compound	case	functional	N(E) within ~0.4 eV of EF [states/eV per atom]	largest atomic spin magnetic moment [Bohr magnetons]	experiment
L10 MnPd	uniaxial strain ∥ [001]: +3%	DFT-LDA	0.554	3.584	unstrained MnPd (CuAuI type, P4/mmm): ordered moment = 4.4 μB (for Mn, 298 K, neutron diffraction)